| Formula | Symmetry | Theory | Cell volume per atom [A^3/atom] |
|---|---|---|---|
| ScInMnMoO6 | R3 | r²SCAN | 12 |